Computed values

formula & symmetry & system & method & remark & result \\
\hline
Cl6 K1 Li1 Mn1 & #149 & (11-20) face, 12.5 Å slab & PBEsol & - & largest spin moment on one atom 2.779 μB \\
O6 Ta2 V1 & #12 & - & PBEsol+SOC & - & largest spin moment on one atom 2.572 μB; largest orbital moment on one atom, in size 0.074 μB \\
CsVS3 & P-1 & - & HSE06 & - & largest spin moment on one atom 1.139 μB \\
Sr2FeTaO6 & Fm-3m & - & r2SCAN & not the ground state & largest spin moment on one atom 4.077 μB \\
C1 Cr1 Ge1 Mn2 & #140 & - & PBEsol & doubtful: differences from other cells or methods may come from unequal k-meshes, smearings or other settings & largest spin moment on one atom 1.311 μB \\
Ga1 Mo1 O3 & #15 & (010) face, 9.1 Å slab & r²SCAN+rVV10 & not the ground state & largest spin moment on one atom 1.846 μB \\
Mg15PTe16 & R3m & - & PBEsol & - & largest spin moment on one atom 0.433 μB \\
Ti3VO8 & C222 & - & HLE17 & - & largest spin moment on one atom 1.015 μB \\
F3 Li1 Ni1 & #148 & - & PBEsol & - & largest spin moment on one atom 1.572 μB \\
Br6 Mn2 Pb1 & #12 & - & r²SCAN+D3(BJ) & - & largest spin moment on one atom 4.614 μB \\
K1 O3 Ru1 & #14 & (010) face, 8.2 Å slab & WC & - & largest spin moment on one atom 0.517 μB \\
Fe1 K1 Mo2 O8 & #164 & (10-10) face, 14.8 Å slab & HSE12 & - & largest spin moment on one atom 4.268 μB \\
Cr1 N7 Ti4 Zr2 & #139 & - & HSE06 & not the ground state & largest spin moment on one atom 2.798 μB \\
Ca1 O5 V2 & #11 & - & r2SCAN & - & largest spin moment on one atom 0.768 μB \\
Br1 Ca1 Fe1 O2 & #12 & - & r2SCAN & - & largest spin moment on one atom 4.092 μB \\
Cs2 H2 Pd1 & #58 & neutral H vacancy defect, cell size N_atoms = 30 & PBEsol & doubtful: the result may have an error that comes from the set-up or the analysis & largest spin moment on one atom 0.041 μB \\